Calculations on Al_Ta in tantalum (Ta) in Im-3m with RPBE on r2SCAN geometries (remark: not checked against measurements) yield a solution energy of Al relative to bulk Al of -0.31 eV.

Calculations on an O atom (bonded to 3 Ge of the surface) of reacted O2 (split into 2 × O (on Ge)) on adsorbate-free Ge(100) with buckled Ge-Ge dimers in a p(2×2) arrangement (areal coverage of 0.78 per square nanometer) with r2SCAN+rVV10 (remark: other products may be lower) yield a shortest O–Ge bond length to the surface of 1.86 Å, a d_max(O–Ge) to the surface of 1.97 Å and a vertical distance above the highest heavy atom of the adsorbate-free surface of -2.2 Å.

With B2GP-PLYP-D3(BJ)//ωB97X-D3(BJ), we obtain for gaseous CrBr3⁺ (triplet, cation of: chromium tribromide) (remark: a ground state's spin is unsure) an E_elec(S = 2) − E_elec(S = 1) of 0.04 eV.

With LAK on r2SCAN geometries, we obtain for an O atom (bonded to 2 Ga and 1 Zn at 1.88 to 1.97 Å) in melt-quenched amorphous InGaZnO4 (quench rate 3 K/ps) (quenched structure 2, no defects) (remark: such values missed their lab check; a learned potential made the glass) a ¹⁷O quadrupolar coupling constant C_Q of 4.54 MHz.